Simulation summary

NaCr₅S₈ (No. 10) / DFT-r2SCAN / E_form: -1.10 eV per atom
ordered TlAgTe₀.₅S₀.₅ (No. 11) / r2SCAN+rVV10 / E_form: -0.25 eV per atom
RaSiO₂S (No. 19) / DFT-HSE06 / calculated minimum direct band gap: 5.10 eV
Ra3PbO5 (I4/mcm) / DFT-r2SCAN / weight fraction released as O₂ in the first step: 1.7 %
NaCo₃O₆ (No. 8) / r2SCAN+U / largest atomic magnetic moment: 1.04 Bohr magnetons / spontaneous magnetization: 0.00 T / magnetic energy difference ΔE = E_other − EFM (lowest-energy other order): -16 meV per magnetic atom
KMn2O4 (P21/m) / DFT-PBE / largest atomic magnetic moment: 2.12 Bohr magnetons / spontaneous magnetization: 0.64 T / magnitude of the spin polarisation P at the Fermi energy: 100 % / magnetic energy difference ΔE = E_other − EFM (lowest-energy other order): 0.0 meV per magnetic atom
Ba₂Mn₃As₂Te₂ (No. 115) / DFT-r2SCAN / magnetic moment: 0.56 Bohr magnetons per atom
La₂Cu₉Cd₈ (No. 166) / DFT-r2SCAN / E_form: -0.10 eV per atom